Computed values

Compound & Space group & System & Functional & Remark & Result \\
\hline
La2InAl & P4/mmm & - & r²SCAN & - & E_form -0.51 eV per atom \\
Cs₂TlVSe₄ & I4̄2m, no. 121 & at 1 gigapascals & r²SCAN & - & average volume per atom 34.1 Å^3/atom \\
Nb₂C & P3̄m1, no. 164 & - & HSE06 & doubtful & Fermi velocity averaged over the Fermi surface 3.600 10⁵ m/s \\
YAlCO & R-3m & - & PBEsol & doubtful & relative permittivity εr (electronic contribution, averaged over directions) 8.682; long-wavelength refractive index n∞ averaged over polarisation directions 2.946 \\
ordered PtS₀.₂₅Se₁.₇₅ & P3m1, no. 156 & - & r²SCAN+D3(BJ) & - & minimum optical phonon frequency ω_min at the Γ point (imaginary modes negative) 22.22 cm^-1 \\
PtTe5 & P2/m & +3.38% shear strain between [010] and [100] & PET-OMat-S (machine-learned potential) & without LO-TO splitting & maximum zone-center phonon frequency (no LO-TO splitting) 154 cm^-1 \\
B₂PAs & P4̄m2, no. 115 & (100) in-plane biaxial strain of +0.75% & GFN1-xTB (tight binding) & without LO-TO splitting & maximum zone-center phonon frequency (no LO-TO splitting) 734 cm^-1 \\
Sr₂HfO₃F₂ & P4/nmm, no. 129 & - & BLYP & doubtful: it includes the strain energy of another functional's geometry & E_form -3.66 eV per atom \\
Hf₂Ru₆C & Fm3̄m, no. 225 & - & OFR2 & - & electronic density of states near the Fermi level (within about 0.2 eV) 0.949 states/eV per atom \\
InAl3N2As2 & P3m1 & - & PBEsol & - & electronic density of states near the Fermi level (within about 0.2 eV) 0.110 states/eV per atom; polycrystalline shear modulus in the Voigt-Reuss-Hill approximation 33.56 GPa; Young's modulus E in the Hill approximation 90.25 GPa; elastic tensor component C11 134.7 GPa; elastic tensor component C12 82.90 GPa; elastic tensor component C13 60.92 GPa \\
K₂Li₄BiSb & Pmm2, no. 25 & - & r²SCAN & - & average volume per atom 28.3 Å^3/atom \\
Ca₃ZnAl₃Cd₂ & P6̄2m, no. 189 & - & LDA & - & electronic density of states near the Fermi level (within about 0.2 eV) 0.412 states/eV per atom \\
Mg₃Pt₂PdGa₃ & P6̄2m, no. 189 & - & PBEsol & without LO-TO splitting & maximum zone-center phonon frequency (no LO-TO splitting) 249 cm^-1 \\
Cd₄SnS₅ & Imm2, no. 44 & - & MACE-MPA-0+D3(BJ) (machine-learned potential) & - & minimum optical phonon frequency ω_min at the Γ point (imaginary modes negative) 21.84 cm^-1 \\
LaAu2Sn2 & P21/m & - & HSE06 & - & theoretical energy gap 0.00 eV \\
Cs2H2FCl3 & Fmm2 & -2.4% uniaxial strain along [100] & r²SCAN & without LO-TO splitting & maximum zone-center phonon frequency (no LO-TO splitting) 2828 cm^-1 \\